DFT results

Crystal & Symmetry & Method & Remark & V$_2$MoO$_8$–Nb$_2$MoO$_8$ mixing energy (Cm endmembers as reference) [meV atom⁻¹] \\
\hline
NbVMoO$_8$ & Cm & DFT-LDA & doubtful: it includes the strain energy of another functional's geometry & 5.146 \\